DFT results

* Ca-doped wurtzite ZnO with Ca on 25% of cation sites, (0001)-oriented film at +2% epitaxial strain, biaxial, one Zn₃₆Ca₁₂O₄₈ special quasirandom structure, uniform switching through the hexagonal layered (h-BN-type) phase: r2SCAN+rVV10 (remark: not checked against measurements) energy barrier to polarisation reversal, ΔEb 90.6 meV per formula unit, energy of the switched state relative to the initial state, with the dopant sites unchanged 3.3 meV per formula unit, spontaneous polarization Ps (half the switched charge along c) 59.0 μC/cm²
* polar orthorhombic Hf₀.₅Zr₀.₅O₂ (space group Pca2_1) with 9.38% of the cations replaced by Sc and 9.38% by V, zero stress, single Hf₁₃Zr₁₃Sc₃V₃O₆₄ SQS, homogeneous polarization switching via Pbcm, O ions crossing the cation planes: HSE06 on r2SCAN+rVV10 geometries (remark: not checked against measurements) energy barrier to polarisation reversal, ΔEb 151.8 meV per formula unit
* Sr-substituted polar orthorhombic Hf₀.₅Zr₀.₅O₂ with Sr on 6.25% of cation sites and 3.12% of the O sites vacant to compensate it, (001) thin film, in-plane biaxial strain +2%, one Hf₁₅Zr₁₅Sr₂O₆₂ quasirandom supercell, homogeneous ferroelectric switching along the Pbcm path in which O²⁻ penetrates the cation planes: LDA (remark: not checked against measurements) energy barrier to polarisation reversal, ΔEb 127.9 meV per formula unit, energy of the switched state relative to the initial state, with the dopant sites unchanged 0.6 meV per formula unit, spontaneous polarization Ps (half the switched charge along c) 63.6 μC/cm²
* Cd-doped wurtzite ZnO with Cd on 8.33% of cation sites, (0001) film under -2% biaxial strain, one quasirandom Zn₄₄Cd₄O₄₈ supercell, lowest of the unconstrained polarization-reversal paths found, 48 f.u. reversed: r2SCAN (remark: not checked against measurements) energy barrier to polarisation reversal, ΔEb 65.9 meV per formula unit
* wz-GaN:Zn,W with 25% Zn and 8.33% W as percentages of all cation sites, zero stress, single Ga₃₂Zn₁₂W₄N₄₈ SQS, lowest-energy unconstrained switching path found, 48 f.u. reversed: LDA (remark: not checked against measurements) energy barrier to polarisation reversal, ΔEb 105.2 meV per formula unit
* La-substituted polar orthorhombic HfO₂ with La on 6.25% of cation sites and 1.56% of the O sites vacant to compensate it, (001) thin film, in-plane biaxial strain -1%, one Hf₃₀La₂O₆₃ quasirandom supercell, homogeneous ferroelectric switching along the Pbcm path in which O²⁻ penetrates the cation planes: r2SCAN+rVV10 (remark: not checked against measurements) energy barrier to polarisation reversal, ΔEb 151.5 meV per formula unit, energy of the switched state relative to the initial state, with the dopant sites unchanged 5.5 meV per formula unit, spontaneous polarization Ps (half the switched charge along c) 65.7 μC/cm²
* wz-AlN:In,Y with 16.7% In and 16.7% Y as percentages of all cation sites, zero stress, single Al₃₂In₈Y₈N₄₈ SQS, lowest-energy unconstrained switching path found, 48 f.u. reversed: HSE06 on r2SCAN+rVV10 geometries (remark: not checked against measurements) energy barrier to polarisation reversal, ΔEb 59.2 meV per formula unit
* polar Pca21 HfO₂ containing 12.5 Y atoms per 100 cation sites and 3.12 compensating vacancies per 100 O sites (dopants successively filling adjacent cation sheets normal to [001]), mechanically free, Hf₂₈Y₄O₆₂ cell, homogeneous polarization reversal along the pathway through the tetragonal polymorph: HSE06 on r2SCAN+rVV10 geometries (remark: not checked against measurements; a more distorted form of the stress-free polar phase is lower) energy barrier to polarisation reversal, ΔEb 32.1 meV per formula unit
* Zn-substituted polar orthorhombic Hf₀.₅Zr₀.₅O₂ with Zn on 3.12% of cation sites and 1.56% of the O sites vacant to compensate it, (001) film under 0% biaxial strain, one quasirandom Zr₁₆Hf₁₅ZnO₆₃ supercell, lowest of the unconstrained polarization-reversal paths found, 32 f.u. reversed: r2SCAN+rVV10 (remark: not checked against measurements; the path passes a structure below both polar states) energy barrier to polarisation reversal, ΔEb 34.6 meV per formula unit
* Be-substituted polar orthorhombic Hf₀.₅Zr₀.₅O₂ with Be on 3.12% of cation sites and 1.56% of the O sites vacant to compensate it, (111) film under -2% biaxial strain, one quasirandom Zr₁₆Hf₁₅BeO₆₃ supercell, lowest of the unconstrained polarization-reversal paths found, 32 f.u. reversed: r2SCAN (remark: not checked against measurements) energy barrier to polarisation reversal, ΔEb 20.1 meV per formula unit
* In-doped wurtzite GaN with In on 8.33% of cation sites, (0001) film under +1% biaxial strain, one quasirandom Ga₄₄In₄N₄₈ supercell, lowest of the unconstrained polarization-reversal paths found, 48 f.u. reversed: LDA (remark: not checked against measurements) energy barrier to polarisation reversal, ΔEb 113.2 meV per formula unit
* Eu-substituted polar orthorhombic ZrO₂ with Eu on 6.25% of cation sites and 1.56% of the O sites vacant to compensate it, zero stress, single Zr₃₀Eu₂O₆₃ SQS cell, homogeneous polarization switching with polar and spacer layers interchanged: r2SCAN (remark: not checked against measurements) energy barrier to polarisation reversal, ΔEb 20.1 meV per formula unit, energy of the switched state relative to the initial state, with the dopant sites unchanged 4.8 meV per formula unit, spontaneous polarization Ps (half the switched charge along c) 45.5 μC/cm²